TaWS3Se, neutral S vacancy (site 1 of 3) in a sheet, 36-atom cell, from the pure elements; r²SCAN; defect formation energy 3.65 eV
Ta2WMoN4 in P3m1, neutral W-on-Ta antisite (site 2 of 2), 32-atom cell, from the pure elements; SevenNet-l3i5 (machine-learned potential); defect formation energy 1.70 eV
NbWMo₁₄ in No. 123, neutral H at an interstitial site (Hᵢ), 32-atom cell, from the pure elements; r²SCAN+SOC (remark: doubtful: it includes the strain energy of another functional's geometry); defect formation energy 0.54 eV
Sc₄InGa₃N₈ in No. 156, neutral N monovacancy (V_N) (site 3 of 8), 48-atom cell, from the pure elements; r²SCAN; defect formation energy 4.89 eV
RuPtZnAl in No. 216, neutral Al-on-Ru antisite (Al_Ru), 32-atom cell, from the pure elements; HSE06 (remark: doubtful: it includes the strain energy of another functional's geometry); defect formation energy 0.55 eV
Ta₄Cu₃ in No. 191, neutral Cu-on-Ta antisite (Cu_Ta) (14-fold site), 28-atom cell, Cu-rich; r²SCAN; defect formation energy 1.01 eV
NiCu₁₁Sn₄ in No. 25, neutral Sn-on-Cu antisite (Sn_Cu) (site 2 of 6), 32-atom cell, from the pure elements; PBEsol (remark: doubtful); defect formation energy 1.21 eV
Ca₂Pt₄AgGa₃ in No. 115, neutral Pt monovacancy (V_Pt) (site 1 of 3), 30-atom cell, from the pure elements; r²SCAN+SOC; defect formation energy 1.92 eV
YMnPt6 in P4/mmm, neutral Pt vacancy (next to 2 Mn, 8 Pt and 2 Y), 32-atom cell, from the pure elements; HSE06 (remark: doubtful: it includes the strain energy of another functional's geometry); defect formation energy 1.75 eV
TlMnSbI₆ in No. 149, neutral Li at an interstitial site (Liᵢ), 27-atom cell, from the pure elements; PBEsol; defect formation energy -0.80 eV
CsCr₅Se₈ in No. 12, neutral Se monovacancy (V_Se) (site 4 of 4), 28-atom cell, from the pure elements; r²SCAN; defect formation energy 2.37 eV
RuNi8 in I4/mmm, neutral Ru-on-Ni antisite (next to 11 Ni and 1 Ru), 27-atom cell, Ni-rich; LDA (remark: doubtful: it includes the strain energy of another functional's geometry); defect formation energy -0.69 eV